First-principles data

Compound, Theory, Remark, Result
single In atom on freestanding pristine monolayer 1H-TaS2, RPBE on rev-vdW-DF2 geometries, not checked against measurements, through-sheet diffusion barrier from where the atom lands 5.55 eV
"single Ag atom on S-deficient freestanding monolayer 1T-HfS2, with a closest pair of S atoms removed from the top and bottom surfaces", HSE06+rVV10 on r2SCAN+rVV10 geometries, not checked against measurements, through-sheet diffusion barrier from where the atom lands 1.63 eV
one Ag adatom on free-standing monolayer 1H-MoS2 with a 21.8° pentagon-heptagon tilt boundary containing S-S bonds, RPBE on r2SCAN+rVV10 geometries, not checked against measurements; the path didn't fully converge; assumes that the spin changes freely, through-sheet diffusion barrier from where the atom lands 1.44 eV
one Sn atom on free-standing graphene with a trivacancy, rev-vdW-DF2 on r2SCAN+rVV10 geometries, not checked against measurements; leaving the opening costs more, through-sheet diffusion barrier from where the atom lands 1.00 eV
one iridium atom on an unsupported 1H-phase NbS2 monolayer with one sulfur vacancy on the upper side, rev-vdW-DF2, "not checked against measurements; from below, a trap on the path costs more to leave", "E_a for penetration of the sheet from above, from the landing site 1.82 eV; E_b(bottom→top) through the sheet, referenced to the landing site 0.97 eV"
"one Ni atom on free-standing monolayer h-BN with a 21.8° tilt boundary of pentagons and heptagons, with B-B bonds", rev-vdW-DF2 on r2SCAN+rVV10 geometries, not checked against measurements, "E_a for penetration of the sheet from above, from the landing site 1.63 eV; E_b(bottom→top) through the sheet, referenced to the landing site 1.18 eV"
Co adatom on a free-standing 1T-TiS2 monolayer containing a single top-layer S vacancy, r2SCAN+rVV10, not checked against measurements, "E_a for penetration of the sheet from above, from the landing site 1.19 eV; E_b(bottom→top) through the sheet, referenced to the landing site 1.60 eV; energy barrier for passing through the monolayer from its lowest-energy site 1.67 eV"
"individual Pb atom on a free-standing graphene membrane with one C vacancy, its 3 undercoordinated neighbours replaced by N", RPBE on r2SCAN+rVV10 geometries, not checked against measurements, through-sheet diffusion barrier from where the atom lands 5.78 eV
one Cu atom on free-standing monolayer 1T-HfS2 with one S vacancy in the upper face, rev-vdW-DF2 on r2SCAN+rVV10 geometries, not checked against measurements, "E_a for penetration of the sheet from above, from the landing site 1.60 eV; E_b(bottom→top) through the sheet, referenced to the landing site 0.60 eV"
one V atom on free-standing pristine monolayer 1T-ZrS2, r2SCAN+rVV10, not checked against measurements; assumes that the spin changes freely, through-sheet diffusion barrier from where the atom lands 2.59 eV
one S atom on free-standing pristine monolayer h-BN, RPBE-D3(0) on r2SCAN+rVV10 geometries, "r2SCAN+rVV10 missed the one such barrier measured; bonds of the sheet break open; the atom probably desorbs more easily than it passes; partly strain, at r2SCAN+rVV10's lattice constant", permeation barrier across the sheet relative to the landing site 5.92 eV
Hf adatom on a free-standing 1T-HfS2 monolayer containing a single top-layer S vacancy, RPBE on r2SCAN+rVV10 geometries, not checked against measurements, "E_a for penetration of the sheet from above, from the landing site 2.20 eV; E_b(bottom→top) through the sheet, referenced to the landing site 2.45 eV"
single Ga atom on free-standing ML 1H-NbS2 with one empty S column, r2SCAN+rVV10 on rev-vdW-DF2 geometries, "not checked against measurements; noisy, as this method makes the sheet falsely magnetic", through-sheet diffusion barrier from where the atom lands 1.45 eV
one Ag atom on free-standing monolayer h-BN with a single B vacancy whose 3 rim atoms are replaced by O, rev-vdW-DF2 on r2SCAN+rVV10 geometries, not checked against measurements, through-sheet diffusion barrier from where the atom lands 3.62 eV
"single Pt adatom on a defect-free, free-standing h-BN monolayer", RPBE on r2SCAN+rVV10 geometries, not checked against measurements, through-sheet diffusion barrier from where the atom lands 5.25 eV
"single In atom on free-standing monolayer 1H-MoSe2 with a V_MoSe3 vacancy complex (one Mo and three neighbouring Se, cut from the upper face)", rev-vdW-DF2 on r2SCAN+rVV10 geometries, not checked against measurements; leaving the opening costs more, "E_a for penetration of the sheet from above, from the landing site 0.46 eV; E_b(bottom→top) through the sheet, referenced to the landing site 0.41 eV; energy barrier for passing through the monolayer from its lowest-energy site 0.48 eV"
"single Hf atom on S-deficient freestanding monolayer 1T-SnS2, with a closest pair of S atoms removed from the top and bottom surfaces", HSE06+rVV10 on r2SCAN+rVV10 geometries, not checked against measurements; a trap on the path costs more to leave, through-sheet diffusion barrier from where the atom lands 1.98 eV
"one Rh atom on free-standing monolayer 1H-MoS2 with one S vacancy in the upper face, at 6% biaxial tension", r2SCAN+rVV10, not checked against measurements; leaving the opening costs more, "E_a for penetration of the sheet from above, from the landing site 1.32 eV; E_b(bottom→top) through the sheet, referenced to the landing site 1.32 eV"
"one Rh atom on free-standing monolayer h-BN with a single B vacancy, at 4% biaxial tension", RPBE on r2SCAN+rVV10 geometries, not checked against measurements; leaving the opening costs more, through-sheet diffusion barrier from where the atom lands 1.68 eV
one Cd atom on free-standing monolayer h-BN with a six-atom hole (one ring) whose 6 rim atoms each carry one H, r2SCAN+rVV10, not checked against measurements, through-sheet diffusion barrier from where the atom lands 1.87 eV
Cu (single atom) / free-standing pristine 1L 1T-HfSe2, rev-vdW-DF2 on r2SCAN+rVV10 geometries, not checked against measurements; may not be converged, through-sheet diffusion barrier from where the atom lands 1.80 eV
one Ru atom on free-standing pristine graphene sheet under 6% biaxial tension, RPBE on r2SCAN+rVV10 geometries, not checked against measurements, through-sheet diffusion barrier from where the atom lands 4.28 eV
single nitrogen atom on a pristine suspended graphene membrane, r2SCAN+rVV10, r2SCAN+rVV10 missed the one such barrier measured; bonds of the sheet break open; the atom probably desorbs more easily than it passes, permeation barrier across the sheet relative to the landing site 4.47 eV
one V atom on free-standing monolayer 1T-SnS2 with one S vacancy in the upper face, RPBE on r2SCAN+rVV10 geometries, "not checked against measurements; a trap on the path costs more to leave; from below, a trap on the path costs more to leave; assumes that the spin changes freely", "E_a for penetration of the sheet from above, from the landing site 1.11 eV; E_b(bottom→top) through the sheet, referenced to the landing site 1.40 eV"
"single Mg atom on S-deficient freestanding monolayer 1T-TiS2, with a closest pair of S atoms removed from the top and bottom surfaces", HSE06+rVV10 on r2SCAN+rVV10 geometries, not checked against measurements; the empty opening is metastable; assumes that the spin changes freely, through-sheet diffusion barrier from where the atom lands 1.24 eV
"single Se atom on free-standing nanoporous graphene (one hexagon of six C atoms removed, 6 pore-edge atoms substituted by N)", r2SCAN+rVV10, "r2SCAN+rVV10 missed the one such barrier measured; the atom falls into the opening, which then holds it", permeation barrier across the sheet relative to the landing site 0.00 eV
one Pd atom on free-standing monolayer 1H-WSe2 with O in place of one Se of the upper face, HSE06+rVV10 on r2SCAN+rVV10 geometries, not checked against measurements, "E_a for penetration of the sheet from above, from the landing site 3.47 eV; E_b(bottom→top) through the sheet, referenced to the landing site 3.65 eV"
one Rh atom on free-standing monolayer 1H-MoSe2 with a vacancy of one Mo and three of its Se neighbours (cut from the upper face), RPBE on r2SCAN+rVV10 geometries, not checked against measurements; leaving the opening costs more, "E_a for penetration of the sheet from above, from the landing site 1.00 eV; E_b(bottom→top) through the sheet, referenced to the landing site 1.00 eV"
one Pb atom on suspended single-layer 1H-WS2 containing one W vacancy, rev-vdW-DF2 on r2SCAN+rVV10 geometries, not checked against measurements; leaving the opening costs more, through-sheet diffusion barrier from where the atom lands 1.57 eV
single chromium atom on free-standing monolayer 1H-MoS2 with O in place of both S atoms of one column, rev-vdW-DF2 on r2SCAN+rVV10 geometries, not checked against measurements; the path crosses beside the opening; assumes that the spin changes freely, through-sheet diffusion barrier from where the atom lands 2.11 eV
Cs adatom on free-standing graphene with a hexavacancy (one six-membered ring missing) whose 6 rim atoms are replaced by O, RPBE on r2SCAN+rVV10 geometries, not checked against measurements; leaving the opening costs more, through-sheet diffusion barrier from where the atom lands 0.55 eV
one Ag atom on a free-standing 1H-TaS2 sheet with an O impurity on one S site of the upper surface, RPBE on rev-vdW-DF2 geometries, not checked against measurements, "E_a for penetration of the sheet from above, from the landing site 3.91 eV; E_b(bottom→top) through the sheet, referenced to the landing site 4.09 eV"